Calculated properties

r2SCAN run on InGaZnO4 (amorphous, low density, 4.75 g/cm³), O atom (bonded to 1 In, 1 Ga and 1 Zn at 1.82 to 2.07 Å) (the lower in coupling of 2 such), defect-free quenched configuration #6 (remark: such values missed their lab check; a learned potential made the glass) finished: electric quadrupole coupling constant C_Q of the O-17 nucleus = 4.60 MHz, quadrupolar asymmetry parameter η_Q = 0.46